formula	symmetry	case	method	remark	result
2×1 reconstructed Si0.5Ge0.5(100) surface, each dimer atom bearing one H, with Cl substituted for H at a density of 6.5 per square nanometre	-	recoil ejection of SiCl from the surface, 7.543 eV center-of-mass recoil of SiCl along the outward normal, with its Si atom 2.03 Å below the highest atom and 3 Si-Ge bonds to the substrate, cell area 1.22 nm², T = 0 K, one trajectory	r2SCAN molecular dynamics	-	ΔE_pot(t = 129.03 fs) 5.78 eV; ΔE_pot(t = 159.54 fs) 6.04 eV; ΔE_pot(t = 194.42 fs) 6.19 eV
a-InGaO (In:Ga = 3:1)	-	O atom (neighbours Ga at 1.85 Å (which has 5 O), In at 2.05 Å (5 O), In at 2.12 Å (5 O); 2.39 Å from the defect) at an O vacancy (charge +2; the missing O was bonded to 3 In and 1 Ga; nearest metals In at 2.2 Å, Ga at 2.2 Å, In at 2.3 Å, In at 2.5 Å and In at 3.3 Å)	r2SCAN with a full core hole	such values missed their lab check; a learned potential made the glass; the structure isn't a minimum in HSE06	O K-edge absorption onset shift relative to the same atom without the defect -0.36 eV; change in oxygen K-edge X-ray absorption centroid energy from that of the same atom without the defect 0.07 eV
AlH3(N(CH3)3) adsorbed on Al-terminated Al3Ta(110) precovered with 8.6 CH3O per nm²	-	1.4 nm² cell	r2SCAN+rVV10//rev-vdW-DF2	the same calculation in rev-vdW-DF2 missed its lab check on clean surfaces; an adsorbed state may be short-lived; it may split as it lands; the layer has a lower arrangement that the search missed; it binds differently on the clean surface	change in adsorption energy relative to the clean surface (positive = weaker binding) 1.47 eV
Os	P63/mmc	free-standing 0.65 nm thick (0001) film, 3 atomic layers, with 7.7 N atoms/nm² adsorbed in an ordered layer on the top face, 300 K, current along [1-100]	RPBE on rescaled r2SCAN geometries	not checked against measurements	width-normalized ballistic conductance 10.7 G₀/nm; area-specific ballistic conductance G_bal/A 1.26 ×10¹⁵ S/m²; ratio of ballistic conductance per cross-sectional area to that of the bulk 1.13; (σ/τ)/(σ/τ)_bulk at equal constant τ 0.680; ballistic conductance relative to the clean film along the same crystal direction 0.877
substitutional nitrogen (N_O) with additional fluorine near the a-HfO2/a-In2O3 heterointerface	-	0.6 Å into the a-In2O3 from interface 1	DFT (r2SCAN)	one site in one model; its depth differs with its charge; not checked against measurements	binding energy of F relative to a free F atom (positive if bound), charge state -1 before and after binding 3.96 eV
Si–Si bond scission by OH⁻ in water for the silicon model cluster Si(SiH3)2(OH)–SiH3	-	no extra explicit waters, [etchant] = 1 mol/L, by an associative mechanism	r2SCAN-D4/SMD//B3LYP-D4	this method missed its lab check; with so few waters the separated reactants lie too high, so the etchant seems too reactive	relative Gibbs energy of the pre-reactive complex (25 °C, separated reactants as zero) -65.6 kJ/mol; free energy of TS1 (Si–O formation with H transfer) relative to the isolated reactants at 25 °C 0.1 kJ/mol; Gibbs free energy at 25 °C of adduct intermediate Int1 referenced to the infinitely separated reactants -47.3 kJ/mol; G(TS2) − G(separated reactants) for the Si–Si bond-breaking step at 25 °C -34.8 kJ/mol; Gibbs free energy of the second intermediate (bond cleaved, new group on the central atom) relative to the separated reactants at 25 °C -53.2 kJ/mol; Gibbs free energy of TS3 (H transfer) relative to the separated reactants at 25 °C -56.6 kJ/mol
the reaction CHOH* → HCO* + H* on Al/Cu-terminated θ-CuAl2(101)	-	-	harmonic transition-state theory on RPBE//rev-vdW-DF2	-	log10(kf/s⁻¹) at 200 °C 6.2; log10(kf/s⁻¹) at 300 °C 7.4; log10(kf/s⁻¹) at 400 °C 8.3
the aqueous cleavage of the Si-Ge bond of Si(OH)F2-GeH3 (a cluster model of SiGe) by water	-	3 further explicit waters, in pure water, associative path	PBE0-D3(BJ)/SMD//B3LYP-D4	this method missed its lab check; the change with temperature is unreliable; ωB97M-V's barriers for Ge and SiGe are far above those from measured etch rates	log10(k_Eyring/s⁻¹) per bond at 80 °C in pure water 1.5; log10(k_Eyring/s⁻¹) per bond at 160 °C in pure water 2.1
elementary step Si2H6* → SiH3SiH2* + H* on CoSi(100) (Co/Si termination, CO precoverage 3.4 nm⁻²)	-	surface cell area 1.17 nm²	optB88-vdW//rev-vdW-DF2	the same calculation in rev-vdW-DF2 missed its lab check on clean surfaces' barriers; no saddle was found on the path; the clean surface's value is doubtful	gas-referenced peak energy of the proposed pathway relative to that on the bare surface -0.30 eV
atomic Ni on a single PtS2 sheet (1T polytype, isolated adatom)	-	-	transition-state theory on r2SCAN+rVV10	this method missed its lab check on barriers	adatom hop rate per path along the easy diffusion direction at 25 °C 2.1e+07 s⁻¹; adatom hop rate per path along the easy diffusion direction at 100 °C 2.3e+08 s⁻¹; adatom hop rate per path along the easy diffusion direction at 250 °C 3.6e+09 s⁻¹; adatom hop rate per path along the easy diffusion direction at 400 °C 1.6e+10 s⁻¹
reaction Ni(CH2CHCH2)(Cp)* → Ni(CH2CCH2)(Cp)* + H* on Ni-terminated δ-Ni2Si(100) (axes b < a < c) precovered with 4.8 I per nm²	-	surface cell area 1.05 nm²	optB88-vdW//rev-vdW-DF2	the same calculation in rev-vdW-DF2 missed its lab check on clean surfaces' barriers; the barrier may be too high, as the path starts above the reactants' lowest state; the layer rearranges into a higher form than its reference, and a lower one may exist; a lower path may have been missed	forward barrier Ea,fwd, referenced to the adsorbed reactant 1.26 eV
rutile TiO2	P42/mnm	W on Ti's site, net spin 1 μB at charge +1 and 2 μB at charge 0	HISS	depends on the cell's size; the host also self-traps holes; such values missed their lab check	luminescence band width at 0 K for capture of a hole by the defect with charge 0 0.62 eV
cubic ZnS (F-43m) with a 3.12% I fraction on the S sublattice (8.0×10²⁰ cm⁻³)	-	neutral dopants arranged periodically, fixed undoped r2SCAN cell, without spin-orbit interaction	LAK on r2SCAN geometries	not checked against measurements	EF relative to the CB edge (undoped host, rigid bands, equal number of added electrons) 0.923 eV; DOS at the Fermi level in the rigid-band approximation (undoped host, same electron density) 3.3e+21 per eV per cm³
In-doped wurtzite GaN with In on 8.33% of cation sites	-	(0001) film, -3% biaxial strain, one Ga44In4N48 SQS, lowest-barrier unconstrained switching path found, 48 f.u.	r2SCAN+rVV10	not checked against measurements	transition-state energy for polarization switching, relative to the initial polar state 134.5 meV per formula unit
wurtzite GaN	P63mc	Mg on Ga's site next to a vacancy of Ga, net spin 2 μB at charge -2 and 1 μB at charge -3	hybrid DFT (HSE06)	the pair isn't bound at some charges; such values missed their lab check	Franck–Condon shift dFC in charge state -2, from the geometry of charge state -3 0.56 eV; Huang–Rhys factor in charge state -2, starting from the geometry of charge state -3 13; effective phonon frequency ħΩ for charge state -2 in the -2/-3 configuration coordinate diagram 35 meV; Franck–Condon shift dFC in charge state -3, from the geometry of charge state -2 0.65 eV; Huang–Rhys factor in charge state -3, starting from the geometry of charge state -2 15; effective phonon frequency ħΩ for charge state -3 in the -2/-3 configuration coordinate diagram 39 meV
Ni solute at the (10-13)[1-210] STGB in hcp Ru	-	solute coverage of 1.5 nm⁻²	DFT (r2SCAN)	this method missed its lab check	strongest-binding-site segregation energy, relative to the most stable site in bulk Ru (negative if bound) -0.45 eV